DFT results

According to r2SCAN+rVV10 with HSE06 band edges, a tetragonal Ba₂HfS₄ (001)/cubic Si (100) heterostructure has a barrier height for holes going from Ba₂HfS₄ to Si of -2.02 eV and a barrier height for electrons going from Si to Ba₂HfS₄ of -1.51 eV.
At the r2SCAN meta-GGA level, Al₆La₄O₁₅ (space group #15) shows a theoretical density of 4.71 g/cm^3, a formation energy ΔEcp relative to the most competing phases of 113 meV atom⁻¹ and a crystal binding energy relative to isolated atoms of 6.64 eV/atom.